Crystal, Symmetry, System, Theory, Computed E_g [eV], measured
TiCu₃, "Pm3̄m, no. 221", -, HSE12s, 0.00, -
CdSnAs2, P-4m2, +1.2% biaxial strain in the (001) plane, PBEsol, 0.00, "unstrained CdSnAs2 (chalcopyrite, I-42d): band gap = 0.26 eV (298 K)"
HfZrCN, "I4₁md, no. 109", -, HISS, 0.00, -
B₃NP₂, "Imm2, no. 44", -, HSE06, 1.46, -
NbNi, "Pmma, no. 51", -, HSE06, 0.00, -
Sc₃Pt₂Au, "P4/mmm, no. 123", -, revTPSS, 0.00, -
ZGP, "P4̄m2, no. 115", +3% biaxial (001) strain at constant perpendicular cell length, rMGGAC, 0.80, "unstrained ZnGeP2 (chalcopyrite, I-42d): band gap = 2.2 eV (0 K, direct)"
GeSeSO₈, "Cm, no. 8", -, rVV10, 2.53, -
MgZn₃S₂Te₂, "R3m, no. 160", -, HISS+SOC, 1.47, -
chalcopyrite-type CuPN₂, -, -, PBEsol+U, 2.38, -
ZrTi₂TaGe₂, "P4mm, no. 99", -, AM05, 0.00, -
rutile stannic oxide, "P4₂/mnm, no. 136", "uniaxial ε_[110] = -4.5%, ε_⊥ = 0", PBEsol, 1.33, "unstrained SnO2 (rutile, P42/mnm): band gap = 3.7 eV (0 K)"